According to r2SCAN+rVV10, the etch step (*Ge)2(*GeH)Ge• + CH3F(g) → (*Ge)2(*GeH)GeF + CH3(g) (the dangling bond taking F from CH3F) on germanium (100) surface in the 2×1 reconstruction with one hydrogen atom at each end of every dimer (1.28 nm² supercell) has a length of the new Ge-F bond in the product of 1.77 Å.